Calculated properties

According to rev-vdW-DF2, Ge substituting for one Mo atom at a depth of 1.2 Å in Si-terminated hexagonal MoSi2(10-11) (Ge moves off-site on relaxation) (remark: this method missed its lab check on pure metals) has a Ge-for-Mo substitution energy vs. solid germanium and molybdenum of 2.03 eV and a segregation energy ΔE_seg referenced to a like site 4.6 Å beneath the surface (negative values favour this site) of -2.48 eV.